Computed values

We ran rev-vdW-DF2 on a 4-atom Ni cluster on monolayer 1T-PtSe2 (lowest form found, unreacted with the surface) (remark: the same calculation in r2SCAN+rVV10 missed its lab check; rests on an intact structure that is metastable against reacting with the surface) and found that its per-atom dissociation energy of the supported cluster into isolated adatoms is 0.23 eV, its energy cost of splitting off one atom as an isolated adatom is 0.30 eV, its per-atom energy with the bulk metal as zero is 1.69 eV and its E_2 + E_2 − E_N (adsorbed clusters, N the total number of atoms) is 0.70 eV.

We ran r²SCAN on HSE06 geometries on an Al-on-Ge substitution complexed with an Y-on-Ge substitution in α-quartz GeO2 (P3121) (charge -1, spin 1/2, about C1 symmetry, nucleus: O with 1 Al at 1.72 Å and 1 Ge at 1.72 Å, 2.63 Å from the atom with the most spin) (remark: in a test radical the isotropic part was over 25% off the all-electron value) and found that its ¹⁷O Fermi contact term is -2.77 MHz and its anisotropic ¹⁷O hyperfine coupling constant b (A∥ = a + 2b) is -9.13 MHz.